zinc-blende gallium(III) arsenide, point defect Bi_Ga, energetically preferred configuration in each charge state | DFT-r2SCAN | isotropic principal value of the elastic dipole (positive if it expands the crystal) (charge 0): 10.9 eV
zinc-blende aluminum arsenide, point defect Sn_i, lowest-energy structure on the migration pathway | DFT-PBEsol (remark: a rival form or path lies close; not checked against measurements) | isotropic principal value of the elastic dipole (positive if it expands the crystal) (charge +2, Fermi level at the valence band top): 11.6 eV
CaF2 in Fm-3m, interstitial Ga, in the lowest form on its migration path | DFT-r2SCAN (remark: a rival form or path lies close; not checked against measurements) | isotropic principal value of the elastic dipole (positive if it expands the crystal) (charge +1, Fermi level at the valence band top): 11.5 eV
3C-gallium(III) phosphide, point defect Ru_Ga, energetically preferred configuration in each charge state | DFT-r2SCAN (remark: not checked against measurements) | isotropic principal value of the elastic dipole (positive if it expands the crystal) (charge +1, Fermi level at the valence band top): -1.7 eV
zinc-blende indium(III) phosphide in F-43m, point defect Mo_In, energetically preferred configuration in each charge state | DFT-r2SCAN | isotropic principal value of the elastic dipole (positive if it expands the crystal) (charge +1, Fermi level at the valence band top): -3.1 eV